Computed values

Task: estimate the transition-state theory on optB88-vdW//r²SCAN+rVV10 (no better than guessing on published processes) result for the initial uptake of Mo(CO)6 with no inhibitor on clean NiAl(110) vs. a-SiO$_{2}$ with 4.1 OH/nm² (P$_{prec}$ = 10 Pa) (remark: r2SCAN+rVV10 missed its lab check on sticking probabilities; first steps on ideal surfaces, not a film's selectivity; one patch of a glass that a learned potential made; the slab has a lower form; this approach missed its lab check on selectivity).
Answer: decades of uptake selectivity, NiAl(110) over SiO$_{2}$, at 150 °C 4.5 and decades of uptake selectivity, NiAl(110) over SiO$_{2}$, at 250 °C 2.4